Simulation summary

| Compound | Space group | Functional | Remark | Enthalpy of formation [eV per atom] |
|---|---|---|---|---|
| WMoV4Ti2Si4 | Cm | r²SCAN+SOC | doubtful: it includes the strain energy of another functional's geometry | -0.25 |
| Au2LiPO4 | I-4 | RPA@r²SCAN | - | -1.27 |